{"compound": "ordered Hg0.25Cd0.75Cl2", "space_group": "R-3m, #166", "system": "cadmium vacancy (V_{Cd}), in equilibrium with the phases into which the crystal would decompose", "method": "r2SCAN+rVV10 with HSE06 band edges", "ΔEf(q = +2) with the Fermi energy at the VBM [eV]": 2.79, "ΔEf(q = +1) with the Fermi energy at the VBM [eV]": 2.69, "ΔEf(q = 0) with the Fermi energy at the VBM [eV]": 3.21, "ΔEf(q = -1) with the Fermi energy at the VBM [eV]": 4.05, "ΔEf(q = -2) with the Fermi energy at the VBM [eV]": 5.95}
{"compound": "stannite-type ZnCu2SiS4", "system": "antisite silicon on the zinc sublattice (Si_{Zn})", "method": "r2SCAN with HSE06 band edges", "number of singly occupied orbitals in the +2 charge state": 0.00, "number of singly occupied orbitals in the +1 charge state": 1, "number of singly occupied orbitals in the 0 charge state": 0.00, "number of singly occupied orbitals in the -1 charge state": 1}
{"compound": "HfBa2S4", "space_group": "I4/mmm, #139", "system": "(001) facet, S termination above Ba", "method": "r2SCAN+rVV10", "surface energy [J/m^2]": 0.50}
{"compound": "ordered Cd0.5Zn0.5Se", "space_group": "Cm, #8", "system": "zinc vacancy (V_{Zn}), site 2a at 0.49 0 0.48, in the growth that favours it most", "method": "r2SCAN+rVV10 with HSE06 band edges", "remark": "further charges may be stable", "defect formation energy with EF halfway between the VBM and CBM [eV]": 1.40}
{"compound": "BiGd3O7", "space_group": "P-1, #2", "system": "(010) facet, 3 O termination above Gd, from the bulk band edges", "method": "DFT-r2SCAN", "EA [eV]": 4.18}
{"compound": "LaMoO4", "space_group": "C2/c", "system": "(11-1) surface, ending in half a plane of O over Mo, O, O, La, O, O, La, O, O, Mo, 2 O and Mo, from the bulk band edges", "method": "DFT-HSE06", "EA [eV]": 4.70}
{"compound": "Al4SiC4", "space_group": "P63mc", "system": "P on Si's site", "method": "r2SCAN with HSE06 band edges", "transition level ε(1+/0) measured from the VBM [eV]": 1.91, "transition level ε(1+/0) measured down from the CBM [eV]": 0.02}
{"compound": "zircon-type HfSiO4", "system": "titanium-for-hafnium substitution neighboring an oxygen vacancy (Ti_{Hf}–V_{O})", "method": "DFT-HSE06", "binding energy (p-type limit, EF = Ev, > 0 is attractive) [eV]": 0.35, "binding energy (EF = Ev + Eg/2, > 0 is attractive) [eV]": 0.56, "binding energy (neutral defects, > 0 is attractive) [eV]": 0.40}